First-principles data

With r2SCAN+rVV10, we obtain for FeSe (iron monoselenide) (Cmme) (+3% uniaxial deformation along [010], cell otherwise fixed) a magnetic moment of 0.00 μB/atom. Calculations on GdScO3 (Pnma) (-0.8% uniaxial strain along [010]) with PBEsol yield a magnetic moment of 1.40 μB/atom. Calculations on kappa-carbide Fe3AlC with PBEsol (remark: doubtful) yield a magnetic moment of 0.31 μB/atom. Calculations on MnFeTi2O6 (R3) (at 3 GPa) with PBEsol yield a magnetic moment of 0.10 μB/atom. With r2SCAN, we obtain for InCoO3 (P63/mmc) a magnetic moment of 0.72 μB/atom. With PBE, we obtain for antiperovskite Sm3InN (+1.5% uniaxial deformation along [001], cell otherwise fixed) a magnetic moment of 3.45 μB/atom. Calculations on SrTi2HfO6 (R32) (at 6 GPa) with optB88-vdW yield a magnetic moment of 0.13 μB/atom. Calculations on MnBr2 (manganous bromide) (C2/m) (under +3% shear between [010] and [001]) with LDA (VWN) yield a magnetic moment of 0.00 μB/atom. With LDA, we obtain for CuGaCr2Se6 (R3) (+1% uniaxial deformation along [0001], cell otherwise fixed) a magnetic moment of 0.43 μB/atom. With r2SCAN, we obtain for Mn3PtRu2Sb3 (P3m1) a magnetic moment of 1.11 μB/atom. Calculations on RuFe3Pb4 (R3) with TPSS yield a magnetic moment of 0.92 μB/atom. With PBEsol, we obtain for MnCoFe6 (R-3m) a magnetic moment of 2.02 μB/atom. Calculations on barium monoferrite (BaFe2S4) (I4/m) (+2% uniaxial deformation along [100], cell otherwise fixed) with LDA yield a magnetic moment of 0.00 μB/atom. With HSE03, we obtain for Hf3VO8 (C2/m) (+3% [010] uniaxial strain) a magnetic moment of 0.08 μB/atom. Calculations on FeGaAlO4 (Imma) with PBE+U yield a magnetic moment of 0.00 μB/atom. With HSE06, we obtain for Tl2DyCuCl6 (Fm-3m) a magnetic moment of 0.50 μB/atom.